Ru$_2$SrGeP (I4mm) by DFT (PBEsol) -> DOS within ~0.4 eV of E$_F$ 0.462 states/eV per atom, Hill shear modulus 68.85 GPa, Young's modulus (Voigt–Reuss–Hill average) 166.6 GPa, C$_{11}$ 226.5 GPa, C$_{12}$ 89.10 GPa, C$_{13}$ 53.98 GPa